## ordered CdS0.5Se0.25Te0.25 in R3m
PBEsol results
shear modulus (VRH average): 13.67 GPa
isotropic Young's modulus in the Voigt–Reuss–Hill (VRH) scheme: 37.72 GPa
second-order elastic constant C11: 74.16 GPa
second-order elastic constant C12: 44.84 GPa
second-order elastic constant C13: 37.54 GPa

## Ca3AsBr3 in Pm-3m
PBEsol results
shear modulus (VRH average): 24.53 GPa
isotropic Young's modulus in the Voigt–Reuss–Hill (VRH) scheme: 60.54 GPa
second-order elastic constant C11: 90.54 GPa
second-order elastic constant C12: 11.66 GPa
second-order elastic constant C44: 17.67 GPa
VRH Poisson's ratio: 0.234